Calculated properties

Within hybrid DFT (HSE06), Fe on Ga's site next to Li on Ga's site in wurtzite GaN (P63mc) (charge 0, spin 5/2, about C1 symmetry, nucleus: Ga with 4 N at 1.93 to 1.96 Å, 3.2 Å from the atom with the most spin) (remark: the ground state is unsure; may be spin-contaminated; the isotropic part lacks core polarization) is found to have a principal ⁶⁹Ga hyperfine value (smallest in size) of 16.9 MHz, a principal ⁶⁹Ga hyperfine value (middle in size) of 17.5 MHz and a principal ⁶⁹Ga hyperfine value (largest in size) of 22.5 MHz.